Calculations on the reaction Ru(Me-amd)2(CO)2* → Ru(Me-amd)2(CO)* + CO* on Ru(0001) precovered with 5.7 NH per nm² (1.59 nm² cell, Me-amd: N,N'-dimethylacetamidinate) with optB88-vdW//rev-vdW-DF2 (remark: the same calculation in rev-vdW-DF2 missed its lab check on clean surfaces' barriers; the clean surface was searched harder than the layer; it binds differently on the clean surface) yield a transition-state destabilization relative to the clean surface, both energies referenced to the gas (positive = less stable) of 1.32 eV.
Calculations on the reaction NiCp(NO)* → Ni(cyclo[CCHCHCHCH])(NO)* + H* on Ni-terminated δ-Ni2Si(100) (axes b < a < c) precovered with 4.8 I per nm² (supercell area of 1.05 nm²) with r²SCAN+rVV10//rev-vdW-DF2 (remark: the same calculation in rev-vdW-DF2 missed its lab check on clean surfaces' barriers; it binds differently on the clean surface) yield a transition-state destabilization relative to the clean surface, both energies referenced to the gas (positive = less stable) of 1.83 eV.
Calculations on SiH3CH3* → SiH2CH3* + H* on O-precovered, Si-terminated tetragonal WSi2(112) (12.9 O/nm²) (supercell area of 1.24 nm²) with optB88-vdW//rev-vdW-DF2 (remark: the same calculation in rev-vdW-DF2 missed its lab check on clean surfaces' barriers; the surface itself rearranges; may include a further rebuilding of the surface; it binds differently on the clean surface) yield a transition-state destabilization relative to the clean surface, both energies referenced to the gas (positive = less stable) of 0.46 eV.
Calculations on the reaction (CH3)2NNH2* → CH3N(CH2)NH2* + H* on Rh(111) precovered with 2.5 Me-amd per nm² (1.57 nm² cell, Me-amd: N,N'-dimethylacetamidinate) with r²SCAN+rVV10//rev-vdW-DF2 (remark: the same calculation in rev-vdW-DF2 missed its lab check on clean surfaces' barriers; the slab's lower magnetic state isn't used; the clean surface's cell may differ in width) yield a transition-state destabilization relative to the clean surface, both energies referenced to the gas (positive = less stable) of 0.62 eV.
With RPBE//rev-vdW-DF2, we obtain for the reaction Ir(CH2CHCHCH2)(Cp)* → Ir(CH2CHCHCH2)* + (Cp)* on Ir(111) precovered with 5.6 NH per nm² (supercell area of 1.61 nm²) (remark: the layer has a lower arrangement that the search missed; counts from the reactant's rearranged layer; the top may be too high, as its layer is in a higher form than the reactant's; the search may have missed a lower arrangement of the layer; DFT didn't follow the whole path; it binds differently on the clean surface; the clean surface's value is doubtful) a transition-state destabilization relative to the clean surface, both energies referenced to the gas (positive = less stable) of 1.70 eV.
Calculations on the reaction Mo(C6H6)2* → Mo(cyclo[CCHCHCHCHCH])(C6H6)* + H* on Mo(321) precovered with 10.8 NH per nm² (1.67 nm² cell) with RPBE//rev-vdW-DF2 (remark: the clean surface was searched harder than the layer; it binds differently on the clean surface) yield a transition-state destabilization relative to the clean surface, both energies referenced to the gas (positive = less stable) of 3.37 eV.
With rev-vdW-DF2, we obtain for the reaction SiH3N(CH3)2* → SiH2N(CH3)2* + H* on Ni/Si-terminated NiSi(111) precovered with 7.8 Ni per nm² (1.16 nm² cell) (remark: this method missed its lab check on clean surfaces' barriers; the clean surface's value is doubtful; it binds differently on the clean surface) a transition-state destabilization relative to the clean surface, both energies referenced to the gas (positive = less stable) of -1.20 eV.
With RPBE//rev-vdW-DF2, we obtain for the elementary step TaBr5(ads) + Al(ads) → TaBr4(ads) + AlBr(ads) on Al-terminated Al3Ta(110) at a precoverage of 17.2 Al nm⁻² (supercell area of 1.4 nm²) (remark: the saddle has no imaginary mode on a rigid slab; the clean surface was searched harder than the layer) a transition-state destabilization relative to the clean surface, both energies referenced to the gas (positive = less stable) of 0.80 eV.